{"formula": "transition state of the gas-phase ligand exchange NbH3Cp2 + AlCl3 → NbH3CpCl + AlCpCl2", "case": "S = 0 pathway, step 2 of 2", "xc": "ωB97X-D3(BJ)", "imaginary-mode wavenumber (magnitude) [cm^-1]": 88, "r_Nb–Cl (extra reactant–reactant bond) [Å]": 2.63, "Mayer bond index of the additional Nb–Cl bond joining the two reactants": 0.44, "sum of Hirshfeld atomic charges Σq over the fragment from reactant 1 [e]": 0.08}
{"formula": "the transition state of the gas-phase protolysis AlH(CH3)2 + CH3CH2OH → Al(CH3CH2O)(CH3)2 + H2", "case": "singlet path", "xc": "ωB97X-D3(BJ)", "imaginary-mode wavenumber (magnitude) [cm^-1]": 1234, "r_Al–H (extra reactant–reactant bond) [Å]": 1.81, "Mayer bond index of the additional Al–H bond joining the two reactants": 0.21, "sum of Hirshfeld atomic charges Σq over the fragment from reactant 1 [e]": -0.01}
{"formula": "gas-phase protonolysis TS for Al(CH3)2(OH) + H2O → Al(CH3)(OH)2 + CH4", "case": "S = 0 pathway", "xc": "ωB97X-D3(BJ)", "imaginary-mode wavenumber (magnitude) [cm^-1]": 1244, "r_Al–H (extra reactant–reactant bond) [Å]": 1.80, "Mayer bond index of the additional Al–H bond joining the two reactants": 0.14, "sum of Hirshfeld atomic charges Σq over the fragment from reactant 1 [e]": -0.03}
{"formula": "first transition state in the aqueous cleavage of the Ti-N bond of Ti(OOH)(OH)2-NHTi(OH)3 (a cluster model of titanium nitride in peroxide) by H2O2 (keeping its O-O bond)", "case": "3 further explicit waters, etchant at 1 mol/L, a path on which the metal first binds the new group; at this point: Ti-O forms", "xc": "B3LYP-D4/C-PCM", "abs(ν_imag) [cm^-1]": 74, "∠(incoming group···central atom–leaving group) [degrees]": 100}